[r2SCAN meta-GGA] Ca2MnGa3 (P63/mmc): mean Bader charge (Ca) = 1.30 e, mean Bader charge (Mn) = 0.04 e, mean Bader charge (Ga) = -0.88 e
[r2SCAN+U] Ba4Pu3MoO12 (P-1): mean Bader charge (Ba) = 1.58 e, mean Bader charge (Pu) = 2.38 e, mean Bader charge (Mo) = 2.34 e, mean Bader charge (O) = -1.32 e